First-principles data

Al$_{2}$Ga$_{2}$N$_{3}$As (Cm, No. 8) by PET-OMat-S (machine-learned potential) → maximum zone-centre phonon frequency ω$_{max}$ of the modelled cell 598.1 cm⁻¹, energy of mixing ΔE$_{mix}$ (reference states: Ga$_{4}$N$_{3}$As and Al$_{4}$N$_{3}$As, both in space group Cm) -25.36 meV per atom
LaTi2Ir3 (P4/mmm) by PET-MAD-S 1.6 (machine-learned potential) → maximum zone-centre phonon frequency ω$_{max}$ of the modelled cell 308.4 cm⁻¹
Co$_{4}$SbAs$_{3}$S$_{4}$ (P1, No. 1) by DFT-r2SCAN → maximum zone-centre phonon frequency ω$_{max}$ of the modelled cell 408.6 cm⁻¹, energy of mixing ΔE$_{mix}$ (reference states: CoAsS and CoSbS, both in space group Pca21) 20.23 meV per atom
MgCd3TeS3 (Cm) by DFT-HSE06 → maximum zone-centre phonon frequency ω$_{max}$ of the modelled cell 331.1 cm⁻¹, energy of mixing ΔE$_{mix}$ (reference states: MgCd$_{3}$Te$_{4}$ and MgCd$_{3}$S$_{4}$, both in space group I$\bar{4}$2m) 25.19 meV per atom
Bi2Te3 (C2/m) by MACE-MPA-0+D3(BJ) (machine-learned potential) → maximum zone-centre phonon frequency ω$_{max}$ of the modelled cell 159.0 cm⁻¹
ordered Al$_{0.25}$Ga$_{0.75}$N (Amm2, No. 38) by MACE-MPA-0 (machine-learned potential) → maximum zone-centre phonon frequency ω$_{max}$ of the modelled cell 727.2 cm⁻¹, energy of mixing ΔE$_{mix}$ (reference states: GaN and AlN, both in space group P42/mnm) -0.349 meV per atom
Ta$_{2}$Nb$_{2}$NiPd (P4mm, No. 99) by DFT-PBEsol (remark: doubtful: the k-mesh, or the interpolation on it, may be too coarse) → maximum zone-centre phonon frequency ω$_{max}$ of the modelled cell 252.5 cm⁻¹
ZrNbN2 (P4/mmm) by PET-MAD-S 1.6 (machine-learned potential) → maximum zone-centre phonon frequency ω$_{max}$ of the modelled cell 476.0 cm⁻¹
Rb$_{4}$TeHI (I4mm, No. 107) by DFT-r2SCAN → maximum zone-centre phonon frequency ω$_{max}$ of the modelled cell 664.1 cm⁻¹
Al$_{2}$SbBi (P$\bar{4}$m2, No. 115) by MACE-MPA-0 (machine-learned potential) → maximum zone-centre phonon frequency ω$_{max}$ of the modelled cell 278.5 cm⁻¹
MnTe (Cmc2$_{1}$, No. 36), uniaxially strained by +2.4% along [100] by PBE0-1/3 → maximum zone-centre phonon frequency ω$_{max}$ of the modelled cell 190.2 cm⁻¹, maximum local spin moment 4.677 Bohr magnetons, E$_{strained}$ − E$_{unstrained}$ 2.097 meV per atom, uniaxial stress (+ tensile, − compressive) 0.861 GPa [experimental value: unstrained MnTe (NiAs type, P63/mmc): ordered moment = 5 μB (for Mn)]
K$_{4}$NaLi$_{3}$S$_{2}$Se$_{2}$ (Fmm2, No. 42) by DFT-r2SCAN → maximum zone-centre phonon frequency ω$_{max}$ of the modelled cell 373.1 cm⁻¹, energy of mixing ΔE$_{mix}$ (reference states: K$_{2}$Li$_{2}$SSe and K$_{2}$Na$_{2}$SSe, both in space group P4mm) 13.15 meV per atom
Nb$_{3}$VAu$_{2}$ (P1, No. 1) by SevenNet-l3i5 (machine-learned potential) (remark: doubtful: it relaxed to a cell whose proportions differ from the given one's by over 8%) → maximum zone-centre phonon frequency ω$_{max}$ of the modelled cell 219.0 cm⁻¹, energy of mixing ΔE$_{mix}$ (reference states: V$_{2}$Au and Nb$_{2}$Au, both in space group C2/m) -25.95 meV per atom
Na$_{2}$ZnSnS$_{4}$ (I$\bar{4}$2m, No. 121) by DFT-HSE06 → maximum zone-centre phonon frequency ω$_{max}$ of the modelled cell 349.1 cm⁻¹
GeSe (Pmmn) by rVV10 → maximum zone-centre phonon frequency ω$_{max}$ of the modelled cell 130.0 cm⁻¹
Tl$_{2}$PtBr$_{4}$Cl$_{2}$ (I4/mmm, No. 139) by WC → maximum zone-centre phonon frequency ω$_{max}$ of the modelled cell 335.1 cm⁻¹